Crystal & Symmetry & Theory & Shortest Hf–X distance (X in the first shell) [Å] & First-shell Hf bond distance (max.) [Å] \\
\hline
Sn$_{2}$NbHfS$_{8}$ & Cm, No. 8 & PBE+D3(BJ) & 2.528 & 2.583 \\